Formula  Space group  System  Functional  Remark  Result
MnRh  Pmma  -  DFT-r2SCAN  not the ground state; doubtful  formation energy from the elements 0.16 eV/atom
orthorhombic barium silicide  -  +1.5% [001] uniaxial strain  DFT-r2SCAN  -  longest Si bond length in the first coordination shell 2.416 Å; avg. transverse strain εT -0.428 %
Ba2Sc2O5  P4/mmm  under 9 GPa pressure  DFT-r2SCAN  -  frequency of the lowest Γ-point optical mode (negative values denote imaginary frequencies) 97.61 cm⁻¹
BaZrAsPO8  Cm  -  DFT-r2SCAN  doubtful  average electron effective mass 1.73 m_0
Ag3Sc2Au2Zn  P-4m2  -  SevenNet-l3i5 (machine-learned potential)  -  elastic tensor component C44 36.28 GPa; Poisson's ratio (Voigt–Reuss–Hill average) 0.401; vL (polycrystal) 3.602 km/s; polycrystalline transverse sound velocity 1.467 km/s; Debye temperature from elastic constants 188.3 K
BaSrLa2Au8  Immm  -  vdW-DF  -  density of electronic states g(E) within roughly 0.4 eV on either side of the Fermi level 0.574 states/eV per atom
InAl4P4As  R3m  -  r2SCANh  -  computed energy gap 2.04 eV
Ti2Pt2InBi  I-42d  -  AM05  -  formation energy from the elements -0.59 eV/atom
Ta4WMoCu2  Amm2  -  PET-OMAD-S (machine-learned potential)  -  frequency of the lowest Γ-point optical mode (negative values denote imaginary frequencies) 99.37 cm⁻¹
LiHf2N3  P-3m1  -  TASK  -  mh* (harmonic average over directions) 0.798 m_0
TaMoS3Te  P3m1  +2% isotropic strain within the (0001) plane  r2SCAN+D3(BJ)  -  a 3.386 Å; lattice constant c 12.70 Å; theoretical density 6.594 g/cm3; mean nearest-neighbour distance 2.506 Å; minimum first-shell coordination distance d_min of S 2.440 Å; longest S bond length in the first coordination shell 2.458 Å
NaZrPO5  C2/c  -  r2SCAN+D3(BJ)  doubtful  mh* (harmonic average over directions) 0.864 m_0